First-principles data

* CsRbMgI4 in Cmcm, No. 63: B1WC computed band gap 3.66 eV
* Sc2AlB2N5 in R3m, No. 160, at 1.5 gigapascals: DFT (LDA) computed band gap 0.00 eV
* Zr4Fe7Ge6 in Im-3m: DFT-PBEsol (remark: doubtful) computed band gap 0.00 eV
* TaAu5 in P-62m, No. 189: revTPSS computed band gap 0.00 eV